Calculated properties

- PuPd₆Au (P4/mmm): DFT (r2SCAN) magnetic moment 0.0 Bohr magnetons per atom
- Na₂CeHfSe₄ (P2/m): r2SCAN+rVV10 magnetic moment 0.0 Bohr magnetons per atom
- Ba₅BiP₂ (I4/mcm): r2SCAN+rVV10 magnetic moment 0.1 Bohr magnetons per atom
- Ti4RuBi2 (I4/mcm): DFT (r2SCAN) magnetic moment 0.3 Bohr magnetons per atom
- NaRa₂IrO₆ (Fm-3m): DFT (r2SCAN) magnetic moment 0.0 Bohr magnetons per atom
- Zr₂VAgN (P4/mmm): DFT (r2SCAN) magnetic moment 0.0 Bohr magnetons per atom
- Ti₄Mn₃Fe (P4/mmm): DFT (r2SCAN) magnetic moment 0.3 Bohr magnetons per atom
- Fe₅CoGa₂ (Pbam): DFT (r2SCAN) magnetic moment 1.8 Bohr magnetons per atom
- trigonal PuGa₃: DFT (r2SCAN) magnetic moment 0.0 Bohr magnetons per atom
- RbLaVS4 (P-1): r2SCAN+rVV10 magnetic moment 0.1 Bohr magnetons per atom
- SrAgCrF₆ (P2₁/c): r2SCAN+U magnetic moment 0.3 Bohr magnetons per atom
- CaLa (Pmmn): DFT (r2SCAN) magnetic moment 0.0 Bohr magnetons per atom
- Na₂CeGeTe₄ (P2/m): r2SCAN+rVV10 magnetic moment 0.0 Bohr magnetons per atom
- CuSnF₅ (C2/c): DFT (r2SCAN) magnetic moment 0.0 Bohr magnetons per atom
- NbMn2Ga5 (I4/mmm): DFT (r2SCAN) magnetic moment 0.7 Bohr magnetons per atom
- BaCa₃Cu (Pm-3m): DFT (r2SCAN) magnetic moment 0.0 Bohr magnetons per atom